{"formula": "Mo2W2Se3Te5", "sg": "Pm", "case": "uniaxial strain ∥ [010]: +0.5%", "xc": "rev-vdW-DF2", "near-Fermi-level density of states (DOS, window half-width ≈ 0.4 eV) [states/eV per atom]": 0.316, "energy relative to the unstrained structure [meV atom⁻¹]": 0.261, "applied uniaxial stress (σ > 0 for tension) [GPa]": 0.512}
{"formula": "Pd4GeSi", "sg": "P-6", "case": "-0.5% (0001) biaxial strain", "xc": "PBEsol", "near-Fermi-level density of states (DOS, window half-width ≈ 0.4 eV) [states/eV per atom]": 0.212, "energy relative to the unstrained structure [meV atom⁻¹]": 0.339, "avg. in-plane stress (+ = tension) [GPa]": -0.685}
{"formula": "PbSi7C4Ge4", "sg": "P3m1", "case": "on the lattice of SnSi7C4Ge4", "xc": "PBEsol", "near-Fermi-level density of states (DOS, window half-width ≈ 0.4 eV) [states/eV per atom]": 0.275}
{"formula": "TiCrCN", "sg": "Cm", "case": "uniaxial strain ∥ [010]: +2.4%", "xc": "LAK", "near-Fermi-level density of states (DOS, window half-width ≈ 0.4 eV) [states/eV per atom]": 0.094, "maximum atom-resolved spin moment [μB]": 2.595, "energy relative to the unstrained structure [meV atom⁻¹]": 8.317, "applied uniaxial stress (σ > 0 for tension) [GPa]": 11.20}
{"formula": "GeSi9C2", "sg": "Cm", "case": "-1.5% (010) biaxial strain", "xc": "PBEsol", "near-Fermi-level density of states (DOS, window half-width ≈ 0.4 eV) [states/eV per atom]": 0.128, "energy relative to the unstrained structure [meV atom⁻¹]": 5.478, "avg. in-plane stress (+ = tension) [GPa]": -3.533}
{"formula": "AlInB2Sb4", "sg": "P-4m2", "case": "-1% biaxial strain in the (110) plane", "xc": "PBE", "near-Fermi-level density of states (DOS, window half-width ≈ 0.4 eV) [states/eV per atom]": 0.130, "energy relative to the unstrained structure [meV atom⁻¹]": 1.547, "avg. in-plane stress (+ = tension) [GPa]": -1.014}
{"formula": "Ge5S4Se6", "sg": "P-3m1", "case": "+2.4% (0001) biaxial strain", "xc": "LDA", "near-Fermi-level density of states (DOS, window half-width ≈ 0.4 eV) [states/eV per atom]": 0.275, "energy relative to the unstrained structure [meV atom⁻¹]": 9.498, "avg. in-plane stress (+ = tension) [GPa]": 2.772}
{"formula": "Sn2CdSe2Te", "sg": "C2/c", "case": "C2-ordered, unlike-pair fraction 56%", "xc": "rev-vdW-DF2", "near-Fermi-level density of states (DOS, window half-width ≈ 0.4 eV) [states/eV per atom]": 0.102, "Voigt–Reuss–Hill shear modulus [GPa]": 22.13, "Young's modulus (Voigt–Reuss–Hill average) [GPa]": 56.31, "maximum zone-centre vibrational frequency of the computational cell [1/cm]": 147.5, "energy relative to the Imm2 ordering [meV atom⁻¹]": -5.973, "Poisson's ratio (Voigt–Reuss–Hill average)": 0.272}
{"formula": "Al12Ti2NbTa", "sg": "Pmmm", "xc": "r2SCAN", "near-Fermi-level density of states (DOS, window half-width ≈ 0.4 eV) [states/eV per atom]": 0.285}
{"formula": "SnInAu", "sg": "Amm2", "xc": "r2SCAN", "near-Fermi-level density of states (DOS, window half-width ≈ 0.4 eV) [states/eV per atom]": 0.354}
{"formula": "NiRu11", "sg": "P-6m2", "xc": "PBEsol", "near-Fermi-level density of states (DOS, window half-width ≈ 0.4 eV) [states/eV per atom]": 0.871}
{"formula": "Co7Hf4Ge6", "sg": "Im-3m", "case": "-1.2% (110) biaxial strain", "xc": "PBE", "remark": "doubtful: the average over energy may be far from the value at the Fermi level itself, and can even change the other way", "near-Fermi-level density of states (DOS, window half-width ≈ 0.4 eV) [states/eV per atom]": 0.435}